Calculated properties

crystal; symmetry; case; method; result
CaF6Mn; C2/m; -; vdW-DF-cx; largest spin moment on one atom 2.583 μB
CuGdGe(11-20) surface; P63/mmc; film 8.4 angstroms in thickness; PBEsol; net moment 2.35 μB per atom
Sr3ZrFe2O9; P-3m1; neutral O vacancy (next to 1 Fe and 1 Zr), 45-atom cell; r2SCAN; "mean outward shift of the defect site's first shell of neighbours 0.060 Å; largest shift of a host atom 0.518 Å"
Al6Ir5; C2/m; Cd-on-Al substitution (CdAl) (12-fold site), 1 out of 18; r2SCAN; substitution energy 2.22 eV